Calculated properties

* N_O with added H near the a-SiO2/a-InGaZnO4 interface, within non-crystalline InGaZnO4, 6.3 Å from interface no. 2: HSE (remark: one site in one model; not checked against measurements) binding energy (positive if bound) relative to interstitial H 6.0 Å into the amorphous InGaZnO4 (Fermi level at the CBM of amorphous InGaZnO4) 0.91 eV